| Formula | Symmetry | Functional | Result |
|---|---|---|---|
| AlTeI | C2/m, No. 12 | r2SCAN+rVV10 | I 5p-band center vs. VBM (occupied states) -1.67 eV |
| Mn2GeSe4 | Pnma, No. 62 | r2SCAN | Se 4p-band center vs. VBM (occupied states) -3.21 eV |
| KPtPS4 | I4/mcm | r2SCAN+rVV10 | S 3p-band center vs. VBM (occupied states) -3.37 eV |
| CuPb2Cl6 | P2_1/c, No. 14 | r2SCAN+U+rVV10 | Cl 3p-band center vs. VBM (occupied states) -1.81 eV |
| GdNa3Br3Cl3 | R3, No. 146 | r2SCAN+rVV10 | Cl 3p-band center vs. VBM (occupied states) -1.78 eV |
| BaAgScSe2S | Cmcm | r2SCAN | Se 4p-band center vs. VBM (occupied states) -2.31 eV; S 3p orbital occupancy per atom 5.1; S 3p-band center vs. VBM (occupied states) -2.95 eV |
| TaHTeSe | R3m | r2SCAN+rVV10 | Te 5p-band center vs. VBM (occupied states) -2.49 eV; Se 4p orbital occupancy per atom 4.4; Se 4p-band center vs. VBM (occupied states) -2.75 eV |
| Cu2ZnSiSe4 | I-4 | r2SCAN | Se 4p-band center vs. VBM (occupied states) -3.85 eV |